First-principles data

| formula | symmetry | system | functional | remark | result |
|---|---|---|---|---|---|
| ordered Rb$_{0.5}$Na$_{0.5}$HO | Pm | uniaxial strain ∥ [001]: -1% | SevenNet-0 (machine-learned potential) | - | volume per atom 17.1 Å^3/atom |
| TaNbO5 | Immm | - | MACE-MPA-0 (machine-learned potential) | - | volume per atom 14.3 Å^3/atom |
| LaZrBr$_2$ | R3m | - | DFT-LDA | doubtful: the average over energy may be far from the value at the Fermi level itself, and can even change the other way | electronic DOS in a window of about ±0.2 eV centered on the Fermi energy 1.114 states/eV per atom |
| ordered Sr$_{0.5}$Ba$_{0.5}$RuO$_3$ | Fm$\bar{3}$m | - | DFT (PBE) | doubtful | highest spin moment of any atom 0.963 μB |
| ordered CuBr$_{0.75}$Cl$_{0.25}$ | Pm$\bar{3}$m | - | PET-MAD-S 1.6 (machine-learned potential) | without LO-TO splitting | highest-frequency Γ mode without LO–TO splitting 163 cm⁻¹ |
| ordered Sn$_{0.5}$Ge$_{0.25}$Si$_{0.25}$O$_2$ | Cmmm | uniaxial strain ∥ [001]: -1.2% | rigid-ion Morse (force field) | - | volume per atom 10.3 Å^3/atom |
| ordered Ga$_{0.5}$Al$_{0.5}$N | Pmc2$_1$ | uniaxial strain ∥ [010]: -2% | DFT (PBE) | - | electron effective mass 0.24 m0 |
| TaWMoP$_3$ | P3m1 | uniaxial strain ∥ [0001]: +4.5% | revPBE | - | theoretical band-gap energy 0.00 eV |
| TiGeO$_4$ | Cmmm | under biaxial strain of +1.6% in the (001) plane | DFT (PBE) | - | volume per atom 10.5 Å^3/atom |
| Tl$_3$CoF$_6$ | I4/mmm | - | PBE+U | - | lattice constant a 6.490 angstrom; c-axis length 9.024 angstrom |
| GeHf$_3$O$_8$ | P3 | - | DFT (PBE) | doubtful: it includes the strain energy of another functional's geometry | enthalpy of formation -2.86 eV atom⁻¹ |
| Cd$_2$TiSnO$_6$ | R3 | under biaxial strain of +0.8% in the (0001) plane | PET-MAD-S 1.6 (machine-learned potential) | - | strain-induced change in total energy 1.553 meV atom⁻¹; mean biaxial stress (tension positive) 2.545 GPa |